When a nearest-neighbor P_Ge–Al_Ge pair in α-quartz germanium oxide (space group #152) (C1-symmetric defect with net charge 0) is calculated with r2SCAN meta-GGA, the mean distance from P to 4 O neighbours (for the defect's P) is 1.540 Å, the mean distance from Al to 3 O neighbours (for the defect's Al) is 1.734 Å and the net spin moment is 0 μB.